Simulation summary

transition-state theory on r2SCAN+rVV10 gives tricarbonyl(trimethylenemethane)ruthenium adsorbed on a full inhibitor layer of phenylphosphonic acid (bound by PhPO3H2 + OH* → PC6H6O3* + H2O; 3.4 per nm²) on amorphous SiO2 with 4.1 OH per nm² (1.45 nm² cell, gas at 10 Pa) (remark: not checked against measurements; one patch of a glass that a learned potential made; the slab has a lower form; with estimated vibrations) a log10 of the equilibrium fractional coverage by the intact molecule, ignoring reactions (250 °C) of -8.8.

transition-state theory on optB88-vdW//r2SCAN+rVV10 gives Mo(CO)6 adsorbed on a full inhibitor layer of hexanethiol (bound by HexSH → C6H13S* + ½ H2; 5.6 per nm²) on bare TiN(100) surface (1.78 nm² surface unit cell, gas-phase pressure of 10 Pa) (remark: not checked against measurements; its electronic state is in doubt; with estimated vibrations) a log10 of the equilibrium fractional coverage by the intact molecule, ignoring reactions (250 °C) of -9.3.

transition-state theory on optB88-vdW//r2SCAN+rVV10 predicts that MoO2Cl2 adsorbed on a full inhibitor layer of butanethiol (bound by BuSH + OH* → C4H9S* + H2O; 3.8 per nm²), less one molecule per cell, on OH-terminated monoclinic HfO₂(1̄11) (2.3 terminal and 2.3 bridging OH nm⁻²) (1.31 nm² surface unit cell, gas-phase pressure of 10 Pa) (remark: not checked against measurements; with estimated vibrations) has a log10 of the equilibrium fractional coverage by the intact molecule, ignoring reactions (400 °C) of -0.5.

transition-state theory on rev-vdW-DF2//r2SCAN+rVV10 predicts that dimethylbis(methylcyclopentadienyl)hafnium adsorbed on bare Cu(111) (1.48 nm² cell, gas at 10 Pa) (remark: this method missed its lab check on desorption) has a log10 of the equilibrium fractional coverage by the intact molecule, ignoring reactions (250 °C) of -5.4.

transition-state theory on rev-vdW-DF2//r2SCAN+rVV10 predicts that tricarbonyl(trimethylenemethane)ruthenium adsorbed on a full inhibitor layer of diethyl disulfide (bound by Et2S2 → 2 C2H5S*; 2.5 per nm²), less one molecule per cell, on clean ruthenium (0001) surface (1.57 nm² surface unit cell, gas-phase pressure of 10 Pa) (remark: not checked against measurements; with estimated vibrations) has a log10 of the equilibrium fractional coverage by the intact molecule, ignoring reactions (250 °C) of -1.6.